crystal; space group; system; theory; remark; result; observed
Ta2Re2STe7; No. 156; -; r2SCAN+rVV10; -; magnetization M 0.24 μB/atom; -
MnCo; No. 123; -; WC; not the ground state; "density of states within about 0.2 eV of the Fermi energy 1.116 states/eV per atom; ⟨vF⟩ 3.644 10⁵ m/s; spin polarisation in the vicinity of the Fermi level 33.71 %; largest local magnetic moment (spin contribution) 0.928 μ_B"; -
C14H8O2; P21/c; at 1 GPa; rVV10; -; effective mass of electrons 2.45 mₑ; -
ordered AlSb0.8As0.2; No. 166; -; DFT-LDA; -; ΔEf -0.06 eV per atom; -
Cs6TeSO8F2; F-43m; +1.5% biaxial strain in the (111) plane; HSE; -; theoretical VBM–CBM gap 4.12 eV; -
NiAs-type BeTe; P63/mmc; -; DFT-LDA; -; "density of states within about 0.2 eV of the Fermi energy 0.163 states/eV per atom; ⟨vF⟩ 5.338 10⁵ m/s"; -
barium bismuth oxide; No. 221; under an applied pressure of 4.5 GPa; GGA-PBEsol; -; "cell parameter a 4.313 Å; mass per unit volume 8.163 g/cc; dilatation ΔV/V -3.499 %"; BaBiO3 (orthorhombic) at ambient pressure: density 7.88 g/cm³
ScBi2FeO6; No. 148; -; MACE-MPA-0 (machine-learned potential); -; bulk modulus B 97 GPa; -
Ti2Cr; No. 139; +3% (001) biaxial strain; TASK; -; "density of states within about 0.2 eV of the Fermi energy 1.517 states/eV per atom; ⟨vF⟩ 2.491 10⁵ m/s"; -
Mn2CoSi3; No. 65; uniaxial strain ∥ [100]: +4.5%; r²SCAN; -; magnetization M 0.00 μB/atom; -
AuInSn; No. 99; under an applied pressure of 4 GPa; MACE-MPA-0 (machine-learned potential); -; V/N 22.5 A^3/atom; -
Nb5MoSn2; No. 115; -; PET-OMat-S (machine-learned potential); -; V/N 18.5 A^3/atom; -